crystal & case & method & remark & l = 0 component of the spin population in the atom's PAW augmentation sphere [electrons] & spin-up minus spin-down p occupancy of the atom's PAW sphere [electrons] & local d spin magnetization in the PAW sphere [electrons] \\
\hline
low-density amorphous InGaZnO$_4$ (4.75 g/cm³) & Zn atom (neighbours O at 1.81, 1.91 and 2.06 Å; nearest metal In at 2.82 Å; 4.38 Å from the defect) at an O vacancy holding one H (charge 0; as H on metal; the missing O was bonded to 2 In, 1 Ga and 1 Zn; nearest metals Zn at 2.0 Å, Ga at 2.2 Å, In at 2.6 Å, In at 2.9 Å and Ga at 3.2 Å) & r²SCAN & a learned potential made the glass; this form is never the stable one in HSE06 & 0.003 & 0.002 & 0.000 \\